Computed values

With PET-MAD-S 1.6 (machine-learned potential), we obtain for SrTe (P63/mmc) (at 3 GPa) a mean atomic volume of 35.2 Å^3/atom. With r2SCAN meta-GGA, we obtain for Ag2HgGeSe2Te2 (Fmm2) a lattice parameter along the a axis of 8.640 angstrom, a b of 8.863 angstrom, a length of lattice vector c of 12.30 angstrom, a D_calc of 6.361 g/cm3, an average nearest-neighbour interatomic distance of 2.562 angstrom and a shortest Se–neighbor distance in the first coordination shell of 2.402 angstrom. With DFT (PBEsol), we obtain for CuPt-ordered GaAs0.5Sb0.5 (+1.5% biaxial strain in the (0001) plane) a mean atomic volume of 26.2 Å^3/atom. With DFT (PBEsol), we obtain for Mg3Cu4Al (P4/mmm) an electron-phonon resistivity at 300 K of 6.2 uOhm cm. Calculations on CsBe4P3 (P4/mmm) (+1% uniaxial strain along [100]) with DFT (PBEsol) (remark: doubtful) yield a mean high-frequency relative permittivity of 8.731 and a zero-frequency electronic refractive index (directional average) of 2.955. With AM05+SOC, we obtain for D022 VPd3 (I4/mmm) (+2% biaxial strain in the (001) plane) a D(E) averaged from about 0.2 eV below to about 0.2 eV above EF of 0.892 states/eV per atom, a highest spin moment of any atom of 0.505 μ_B and a largest absolute orbital contribution to an atom's magnetic moment of 0.009 μ_B. Calculations on Ti5Fe (P4/mmm) with DFT-LDA yield a mean atomic volume of 14.7 Å^3/atom. Calculations on ZnGa2SnN4 (I-4) with HISS yield a mean atomic volume of 12.1 Å^3/atom. Calculations on RbIn2TlSe4 (P-6m2) (+2% biaxial strain in the (10-10) plane, other dimensions held) with HSE06 hybrid DFT yield a theoretical lowest direct band-gap energy E_dir of 1.620 eV. With DFT (PBEsol), we obtain for SrYAgS3 (Cmcm) (remark: without LO-TO splitting) a highest phonon wavenumber at q = 0 (without LO–TO splitting) of 296 cm⁻¹. Calculations on HfCuNiAl (P6_3mc) with r2SCAN+SOC yield a D(E) averaged from about 0.2 eV below to about 0.2 eV above EF of 0.521 states/eV per atom. Calculations on Sc6Sb2PS3 (C2/m) with PET-OMAD-S (machine-learned potential) yield a G_VRH of 48.66 GPa, a VRH Young's modulus of 122.5 GPa, a polycrystalline Poisson's ratio ν (Hill average) of 0.259, a longitudinal sound velocity vl (polycrystalline) of 5.758 km/s, a S-wave velocity of the polycrystalline material of 3.286 km/s and a θD from elastic constants of 402.8 K.